TcRu3 (P63/mmc) was studied in r²SCAN, where its reflectance (450 nm) equals 72 %, its reflectance (550 nm) equals 69 %, its reflectance (633 nm) equals 65 % and its reflectance (650 nm) equals 64 %.

Within r²SCAN, tetragonal Al8IrZr2 (P4/mmm) is found to have a shear modulus of 76.2 GPa, a Young's modulus of 188 GPa, a Poisson ratio of 0.24, a density of 5.23 g/cm³, a hydrostatic bulk modulus of 120 GPa and a universal anisotropy index of 0.05.

rhombohedral PuBi3K3S8 (R-3m) was studied in r²SCAN+rVV10, where its volume equals 28.3 Å³ per atom.

triclinic AuAgRbCl6 (P1) was studied in r²SCAN+rVV10, where its electron mass (at 4° from [110]) equals 2.9 m_e and its electron mass (at 18° from c) equals 11 m_e.

tetragonal Ga3Pt4La2Ge (P-4m2) was studied in r²SCAN, where its reflectance (450 nm) equals 47 %, its reflectance (550 nm) equals 48 %, its reflectance (633 nm) equals 58 % and its reflectance (650 nm) equals 60 %.

Within r²SCAN, monoclinic WGdN3 (P2_1/m) is found to have a field gradient Vzz (Gd) of -14.7 ×10²¹ V/m², a field gradient's asymmetry (Gd) of 0.67, a quadrupole coupling size (Gd) of 451 MHz, a highest NQR line (Gd) of 242 MHz, a field gradient Vzz (W) of -14.6 ×10²¹ V/m² and a field gradient's asymmetry (W) of 0.54.

Ca2Ir2Ge2B (C2/m) was studied in r²SCAN, where its field gradient Vzz (Ca) equals 0.79 ×10²¹ V/m², its field gradient's asymmetry (Ca) equals 0.57, its quadrupole coupling size (Ca) equals 0.784 MHz, its highest NQR line (Ca) equals 0.162 MHz, its field gradient Vzz (Ge) equals 9.68 ×10²¹ V/m² and its field gradient's asymmetry (Ge) equals 0.73.

LiSb3O4Br2 (Amm2) was studied in r²SCAN + spin-orbit coupling, where its valence spin splitting equals 8 meV, its conduction spin splitting equals 77 meV and its conduction spin splitting coefficient α equals 0.82 eV Å.

Within r²SCAN shifted to the HSE06 gap, orthorhombic NaBaVO4 (sodium barium orthovanadate) (Cmcm) is found to have a refractive index at long wavelengths of 1.81, an electronic permittivity of 3.28, a refractive index at 589 nm of 1.85, a birefringence at long wavelengths of 0.038, a birefringence at 589 nm of 0.039 and a Abbe number of 30.

Ba2PN3 (Cmce) was studied in r²SCAN, where its electrons per atom (filled shells, Ba 5p) equals 5.9, its band centre from the valence band top (filled shells, Ba 5p) equals -12.26 eV, its electrons per atom (filled shells, P 3p) equals 1.4, its band centre from the valence band top (filled shells, P 3p) equals -5.67 eV, its electrons per atom (filled shells, N 2p) equals 4.5 and its band centre from the valence band top (filled shells, N 2p) equals -2.33 eV.

rhombohedral NiCs4As2 (R-3m) was studied in r²SCAN+rVV10, where its energy above hull equals 20 meV/atom, its cohesive energy equals 2.47 eV/atom and its density equals 4.10 g/cm³.

rhombohedral AgNa4At5 (R-3m) was studied in r²SCAN+rVV10, where its electron density of states mass equals 0.20 m_e, its effective density of conduction states at 300 K equals 2.3e+18 per cm³, its distance to the next conduction band equals 1.03 eV, its hole mass equals 1.9 m_e, its hole density of states mass equals 3.9 m_e and its effective density of valence states at 300 K equals 1.9e+20 per cm³.

Within r²SCAN, hexagonal Al3CoHf3Ge2 (P-62m) is found to have a permittivity at 633 nm (ε1) of 7.3 and a permittivity at 633 nm (ε2) of 25.

Within r²SCAN, Ni5AuZn4 (P4/mmm) is found to have a reflectance (450 nm) of 45 %, a reflectance (550 nm) of 57 %, a reflectance (633 nm) of 61 % and a reflectance (650 nm) of 62 %.

Within r²SCAN, tetragonal EuK2P4O12 (I-4) is found to have an electron density of states mass of 0.35 m_e, an effective density of conduction states at 300 K of 5.3e+18 per cm³, a distance to the next conduction band of its spin of 1.41 eV, a distance to the conduction bottom of the other spin of 0.06 eV, a hole density of states mass of 34 m_e and an effective density of valence states at 300 K of 4.9e+21 per cm³.

Ti4CN2 (Cmcm) was studied in r²SCAN, where its mean Bader basin volume (Ti) equals 9.3 Å³, its mean Bader basin volume (C) equals 14.3 Å³ and its mean Bader basin volume (N) equals 11.2 Å³.

Within r²SCAN+rVV10, orthorhombic UScCsS5 (Cmcm) is found to have an elastic constant (C44) of 8.2 GPa, an elastic constant (C55) of 25.1 GPa and an elastic constant (C66) of 22.3 GPa.

monoclinic SnHfCa2N4 (P2/m) was studied in r²SCAN, where its mean Bader basin volume (Ca) equals 11.4 Å³, its mean Bader basin volume (Hf) equals 10.7 Å³, its mean Bader basin volume (Sn) equals 12.1 Å³ and its mean Bader basin volume (N) equals 14.8 Å³.

Within r²SCAN+rVV10, rhombohedral In4BiAgSe8 (R3m) is found to have a states at the Fermi level of 0.026 per eV per atom.

tetragonal Ni4Sr2SbAs3 (P-4m2) was studied in r²SCAN, where its width of hyperbolic range equals 0.00 eV and its mean interband ε2 from 800 to 2500 nm equals 28.

Within r²SCAN, clinopyroxene InNaGe2O6 is found to have a mean Bader charge (Na) of 0.88 e, a mean Bader charge (In) of 2.03 e, a mean Bader charge (Ge) of 2.45 e and a mean Bader charge (O) of -1.30 e.

Within r²SCAN, tetragonal ZnCo4Hf5 (P4/mmm) is found to have a log moment slope with log volume of 1.31 and a hydrostatic bulk modulus of 144 GPa.

Within r²SCAN, RhZn3 (I4/mmm) is found to have a bulk modulus of 150 GPa.

Within r²SCAN, rhombohedral In3BiNa4O8 (R-3m) is found to have a r2SCAN gap without the coupling of 1.78 eV.

Within r²SCAN, orthorhombic AlZn2Pt3Zr3 (Amm2) is found to have a volume of 17.5 Å³ per atom.

Within r²SCAN shifted to the HSE06 gap, tetragonal Sr4Li2Si4ON8 (P4/mnc) is found to have a refractive index at long wavelengths of 2.03, an electronic permittivity of 4.11, a refractive index at 589 nm of 2.07, a birefringence at long wavelengths of 0.013, a birefringence at 589 nm of 0.015 and a Abbe number of 31.

ScZr2ZnO (P4/mmm) was studied in r²SCAN, where its electrons per atom (filled shells, Sc 3d) equals 1.9, its band centre from the Fermi level (filled shells, Sc 3d) equals -2.05 eV, its electrons per atom (filled shells, Zr 4d) equals 3.2, its band centre from the Fermi level (filled shells, Zr 4d) equals -1.95 eV, its electrons per atom (filled shells, Zn 3d) equals 9.9 and its band centre from the Fermi level (filled shells, Zn 3d) equals -7.08 eV.

orthorhombic TiAl4La4SrO15 (Pmma) was studied in r²SCAN shifted to the HSE06 gap, where its refractive index at long wavelengths equals 2.06, its electronic permittivity equals 4.24, its refractive index at 589 nm equals 2.10, its birefringence at long wavelengths equals 0.009, its birefringence at 589 nm equals 0.010 and its Abbe number equals 35.

monoclinic TiMnLaCaO6 (Pc) was studied in r²SCAN+U, where its electron density of states mass equals 0.77 m_e, its effective density of conduction states at 300 K equals 1.7e+19 per cm³, its distance to the next conduction band of its spin equals 0.27 eV, its hole mass equals 1.0 m_e, its hole density of states mass equals 2.7 m_e and its effective density of valence states at 300 K equals 1.1e+20 per cm³.

2H-NbLiS2 (P6_3/mmc) was studied in r²SCAN, where its mean Bader charge (Li) equals 0.89 e, its mean Bader charge (Nb) equals 1.51 e and its mean Bader charge (S) equals -1.20 e.

Within HSE06, tetragonal Eu4KF10 (I4/m) is found to have a computed band gap of 0.00 eV.

RbK2Sn2Br7 (Imm2) was studied in r²SCAN+rVV10, where its quadrupole coupling size (K) equals 2.47 MHz, its highest NQR line (K) equals 1.41 MHz, its field gradient Vzz (Sn) equals -10.2 ×10²¹ V/m² and its field gradient's asymmetry (Sn) equals 0.59.